orthorhombic Co₂N (dicobalt nitride) (Pnnm) by PET-OMat-S (machine-learned potential) -> lowest zone-center optical phonon frequency (negative if imaginary) 111.2 1/cm